First-principles data

bare Ru(0001), N,N-dimethylaniline adsorbed, 1.01 nm² cell, gas at 10 Pa by transition-state theory on optB88-vdW//r2SCAN+rVV10 (remark: not checked against measurements) -> log10 of the fractional coverage of physisorbed or chemisorbed intact molecules in equilibrium with the gas at 250 °C, not counting reactions 0.0
amorphous SiO₂ film surface with an areal OH density of 4.1/nm², bis(ethylcyclopentadienyl)ruthenium adsorbed on a full inhibitor layer of trimethoxy(phenyl)silane (bound by SiPh(OMe)3 + H* → SiC8H11O2* + CH4O; 2.1 per nm²), 1.45 nm² slab cell, gas phase at 10 Pa by transition-state theory on ωB97M-V//r2SCAN+rVV10 (remark: not checked against measurements; one patch of a glass that a learned potential made; the slab has a lower form; with estimated vibrations) -> log10 of the fractional coverage of physisorbed or chemisorbed intact molecules in equilibrium with the gas at 250 °C, not counting reactions -6.8
a-Si₃N₄ slab terminated by NH₂ (4.3 nm⁻²) and NH (4.3 nm⁻²), C6H6 adsorbed, 1.16 nm² slab cell, gas phase at 10 Pa by transition-state theory on r2SCAN+rVV10 (remark: not checked against measurements; one patch of a glass that a learned potential made; the slab has a lower form) -> log10 of the fractional coverage of physisorbed or chemisorbed intact molecules in equilibrium with the gas at 250 °C, not counting reactions -6.5
bare TiN(100) slab, MoO2Cl2 adsorbed on a full inhibitor layer of trichloro(propyl)silane (bound by Si(nPr)Cl3 → SiC3H7Cl2* + Cl*; 1.7 per nm²), 1.78 nm² slab cell, gas phase at 10 Pa by transition-state theory on rev-vdW-DF2//r2SCAN+rVV10 (remark: not checked against measurements; with estimated vibrations) -> log10 of the fractional coverage of physisorbed or chemisorbed intact molecules in equilibrium with the gas at 400 °C, not counting reactions 0.0
clean Cu(111) surface, RuO4 adsorbed on a full inhibitor layer of acetic acid (bound by AcOH → C2H3O2* + ½ H2; 6.7 per nm²), less one molecule per cell,, 1.48 nm² slab cell, gas phase at 10 Pa by transition-state theory on rev-vdW-DF2//r2SCAN+rVV10 (remark: not checked against measurements; the inhibitors move aside, over an unknown barrier; with estimated vibrations) -> log10 of the fractional coverage of physisorbed or chemisorbed intact molecules in equilibrium with the gas at 250 °C, not counting reactions 0.0
amorphous Al₂O₃ film surface with an areal OH density of 7.2/nm², tricarbonyl(trimethylenemethane)ruthenium adsorbed on a full inhibitor layer of acetylacetone (enol) (bound by Hacac + OH* → C5H7O2* + H2O; 3.6 per nm²), less one molecule per cell,, 1.11 nm² slab cell, gas phase at 10 Pa by transition-state theory on r2SCAN+rVV10 (remark: not checked against measurements; one patch of a glass that a learned potential made; the slab has a lower form; with estimated vibrations) -> log10 of the fractional coverage of physisorbed or chemisorbed intact molecules in equilibrium with the gas at 250 °C, not counting reactions -10.1
clean Mo(110) surface, MoO2Cl2 adsorbed on a full inhibitor layer of butanal (bound by butanal → C4H7O* + ½ H2; 5.9 per nm²), less one molecule per cell,, 1.54 nm² slab cell, gas phase at 10 Pa by transition-state theory on optB88-vdW//r2SCAN+rVV10 (remark: not checked against measurements; the adsorbed precursor is ionized, so this holds only at about one per cell; with estimated vibrations) -> log10 of the fractional coverage of physisorbed or chemisorbed intact molecules in equilibrium with the gas at 400 °C, not counting reactions -7.0
clean Pt(111) surface, RuO4 adsorbed, 1.07 nm² slab cell, gas phase at 10 Pa by transition-state theory on rev-vdW-DF2//r2SCAN+rVV10 (remark: this method missed its lab check on desorption; a structure isn't fully relaxed; its electronic state is in doubt) -> log10 of the fractional coverage of physisorbed or chemisorbed intact molecules in equilibrium with the gas at 250 °C, not counting reactions 0.0
amorphous HfO2 with 6.7 OH per nm², bis(ethylcyclopentadienyl)ruthenium adsorbed on a full inhibitor layer of butylphosphonic acid (bound by BuPO3H2 + OH* → PC4H10O3* + H2O; 3.3 per nm²), less one molecule per cell,, 1.19 nm² cell, gas at 10 Pa by transition-state theory on ωB97M-V//r2SCAN+rVV10 (remark: not checked against measurements; one patch of a glass that a learned potential made; with estimated vibrations) -> log10 of the fractional coverage of physisorbed or chemisorbed intact molecules in equilibrium with the gas at 250 °C, not counting reactions -0.8
clean W(110) surface, trichloro(cyclopentadienyl)hafnium adsorbed on a full inhibitor layer of bis(dimethylamino)dimethylsilane (bound by SiMe2(NMe2)2 → SiC4H12N* + C2H6N*; 1.3 per nm²), less one molecule per cell,, 1.48 nm² slab cell, gas phase at 10 Pa by transition-state theory on optB88-vdW//r2SCAN+rVV10 (remark: not checked against measurements; the inhibitors move aside, over an unknown barrier; with estimated vibrations) -> log10 of the fractional coverage of physisorbed or chemisorbed intact molecules in equilibrium with the gas at 250 °C, not counting reactions 0.0